{"compound": "Sb for Ge in plane 4 (site 3, with 1 Ge and 3 Si as neighbours) at a contact of amorphous Ti0.50(Si,Ge)0.50 on Si0.5Ge0.5, sample 4", "method": "PET-MAD (a learned potential, unrelaxed)", "impurity segregation energy from the bulk [eV]": 0.0463}
{"compound": "Se-on-Si defect in atomic layer 2 (site 1, next to 4 Si atoms) of the Si/amorphous Ti₀.₅₀Si₀.₅₀ junction, sample 1", "method": "a tunnelling model on r2SCAN (VASP, relaxed)", "decimal logarithm of the specific contact resistivity in ohm cm²": -9.42}
{"compound": "Si hopping along Si⁰-C(for Si¹⁺)-O at a Si(110)/SiO2 interface, model A (entry 46: Si-Si 2.36 Å, Si-O-Si 146°) at +1.4% strain", "method": "PET-MAD (a learned potential)", "reaction energy ΔE for the diffusion step [eV]": -2.91, "energy barrier for the hop [eV]": 0.501}
{"compound": "Σ3(112) grain boundary in copper with carbon segregated to interstitial site 1, in a 4-fold cell", "method": "PET-MAD (a learned potential, grain ang: 18, relaxed ang: 12)", "E_seg per defect [eV]": -0.603, "GB energy [J/m²]": 0.495, "excess volume Vex [Å]": 0.157}
{"compound": "Ga for Si in the film (site 10, with 6 Ti and 2 Si as neighbours) at a contact of amorphous Ti0.50Si0.50 on Si, sample 15", "method": "r2SCAN meta-GGA", "dopant-induced volume change [Å³]": 1.77, "energy retained once the dopant has been removed [eV]": 0.0015, "size of the volume change retained after the dopant is taken out [Å³]": 0.23}
{"compound": "substitutional B on Ge site 4 of plane 4, with 1 Ge and 3 Si nearest neighbors, in sample 2 of an amorphous Ti₀.₃₃(Si,Ge)0.67 contact to Si₀.₅Ge₀.₅", "method": "r2SCAN (VASP, relaxed)", "impurity segregation energy from the bulk [eV]": 0.373, "change in electron barrier height (ΔΦB,n) [eV]": 0.647, "dopant-induced volume change [Å³]": -13.2}
{"compound": "S-decorated Σ7(123) GB in W (interstitial position 1)", "method": "r2SCAN meta-GGA", "E_seg per defect [eV]": -3.59, "excess volume Vex [Å]": 0.722}
{"compound": "O/Pt(111) (ε = -2.5%)", "method": "PET-MAD (a learned potential)", "Ead of O at 1/4 ML coverage [eV]": -1.91, "adsorption energy of oxygen on increasing the coverage from 1/4 to 1/2 ML [eV]": -1.05, "incremental adsorption energy of O from 1/2 to 1 ML coverage [eV]": 0.299, "wavenumber of the perpendicular mode of adsorbed O at 1/4 ML [1/cm]": 482}
{"compound": "Ru(101̄1) GB with O_i at site 1 and O_Ru at the large-volume site", "method": "r2SCAN (our DFT code, on a learned potential's structure)", "GB resistance-area product (RA) [fΩ m²]": 0.9692}
{"compound": "Sb-on-Si defect in atomic layer 2 (site 1, next to 4 Si atoms) of the Si/amorphous Ti₀.₅₀Si₀.₅₀ junction, sample 15", "method": "r2SCAN (VASP, relaxed)", "impurity segregation energy from the bulk [eV]": -0.318, "change in electron barrier height (ΔΦB,n) [eV]": -0.279, "dopant-induced volume change [Å³]": 8.19}
{"compound": "silicon atom jump along Si(0)-Si(II)-O at the interface between Si(110) and SiO₂ (model D, entry 25, with Si-Si distance 2.35 Å and Si-O-Si angle 134°)", "method": "PET-MAD (a learned potential)", "ΔEf referenced to the same atom in the Si crystal [eV]": 2.56, "energy barrier for the hop [eV]": 1.28}
{"compound": "oxygen on a monolayer of Rh on Ru on Ag(111) at +1.6% strain", "method": "the mean of r2SCAN and BEEF-vdW", "Ead of O at 1/4 ML coverage [eV]": -2.11, "adsorption energy of oxygen on increasing the coverage from 1/4 to 1/2 ML [eV]": -1.94, "incremental adsorption energy of O from 1/2 to 1 ML coverage [eV]": -0.901, "work function change at 1/4 ML [eV]": 0.86, "wavenumber of the perpendicular mode of adsorbed O at 1/4 ML [1/cm]": 414, "energy to exchange the top two layers with adsorbed oxygen [eV per atom]": 0.22}
{"compound": "Σ = 3 (112) boundary in tungsten with F_W at the site of large free volume", "method": "PET-MAD (a learned potential)", "E_seg per defect [eV]": -2.57, "excess volume Vex [Å]": 1.11}
{"compound": "substitutional Sn on Si site 4 (3 Ti and 3 Si neighbors) in layer 2 of the a-Ti₀.₅₀Si₀.₅₀/Si interface (sample 16)", "method": "r2SCAN (VASP, relaxed)", "impurity segregation energy from the bulk [eV]": -0.763, "change in electron barrier height (ΔΦB,n) [eV]": -0.0293, "dopant-induced volume change [Å³]": 9.88}
{"compound": "the insertion of SiH(NH2) into H3CH2Si-Cl", "method": "MP2 (Psi4, basis: jun-cc-pV(Q+d)Z)", "binding energy of the pre-reaction complex [kJ/mol]": 12.01, "barrier to insertion [kJ/mol]": 28.32, "ΔrE [kJ/mol]": -165.38}
{"compound": "reaction in which GeCl₂ inserts into the bond between H₃C and SiH₃", "method": "OrbMol (a learned potential, on PBE0 structures)", "barrier to insertion [kJ/mol]": 157.73, "ΔrE [kJ/mol]": -59.61}
{"compound": "oxygen on a monolayer of Ir on Ir on Os(0001) at +1% strain", "method": "r2SCAN (VASP, four layers)", "Ead of O at 1/4 ML coverage [eV]": -2.00, "wavenumber of the perpendicular mode of adsorbed O at 1/4 ML [1/cm]": 493}
{"compound": "As jump around site 24 at Si(111)/SiO₂ (model D, path Se→Si⁴⁺→O, Se on one O site, Si-O-Si = 145°, 134°)", "method": "PET-MAD (a learned potential)", "ΔEf referenced to the same atom in the Si crystal [eV]": 3.60, "reaction energy ΔE for the diffusion step [eV]": 1.37}
{"compound": "Ga-on-Si defect in atomic layer 3 (site 1, next to 4 Si atoms) of the Si/amorphous Ni₀.₅₀Si₀.₅₀ junction, sample 3", "method": "a tunnelling model on HSE06+SOC", "decimal logarithm of the specific contact resistivity in ohm cm²": -9.34}
{"compound": "O/Ag(111) (ε = -4.5%)", "method": "r2SCAN (our DFT code, free layers: 2, k points: 18, layers: 6)", "Ead of O at 1/4 ML coverage [eV]": -0.247, "work function change at 1/4 ML [eV]": 1.41}
{"compound": "oxygen on a monolayer of Ru on Co(0001)", "method": "PET-MAD (a learned potential)", "Ead of O at 1/4 ML coverage [eV]": -3.25, "adsorption energy of oxygen on increasing the coverage from 1/4 to 1/2 ML [eV]": -2.66, "incremental adsorption energy of O from 1/2 to 1 ML coverage [eV]": -0.822, "wavenumber of the perpendicular mode of adsorbed O at 1/4 ML [1/cm]": 536}
{"compound": "Σ3(111) grain boundary in Mo with C in hole 1 and C in hole 3 and S for its tight atom", "method": "PET-MAD (a learned potential)", "E_seg per defect [eV]": -0.749, "excess volume Vex [Å]": 1.64}
{"compound": "P migration along Ge–O–Si⁴⁺ (Ge replacing Si³⁺) at the Si(110)/SiO₂ interface under +4.4% strain (model A, across bridge 19, Si–O–Si angle 143°)", "method": "PET-MAD (a learned potential)", "reaction energy ΔE for the diffusion step [eV]": 1.00, "energy barrier for the hop [eV]": 1.59}
{"compound": "the insertion of AlCl into H3Si-OSiH3", "method": "CCSD(T) at the basis limit", "binding energy of the pre-reaction complex [kJ/mol]": 13.92, "barrier to insertion [kJ/mol]": 48.98, "ΔrE [kJ/mol]": -125.07}